Computed values

Q: What does r2SCAN meta-GGA give for monoclinic Ca6Si2SO (No. 12) (remark: doubtful: the cell and its end members may not have kept one structure)?
A: The energy of mixing from Ca3SiO and Ca3SiS in the Imma structure is 38.80 meV/atom.